[DFT-HSE06] CaCrP₂O₇ (P1̄, #2) (remark: without scattering by spins): lattice thermal conductivity along a at 600 K by the Boltzmann equation in HSE06 = 2.20 W/(m K), lattice thermal conductivity along b at 600 K by the Boltzmann equation in HSE06 = 2.46 W/(m K), lattice thermal conductivity along c at 600 K by the Boltzmann equation in HSE06 = 1.84 W/(m K), mean lattice thermal conductivity with one isotope of each element at 600 K by the Boltzmann equation in HSE06 = 2.18 W/(m K), lattice thermal conductivity in its best direction at 600 K by the Boltzmann equation in HSE06 = 2.54 W/(m K)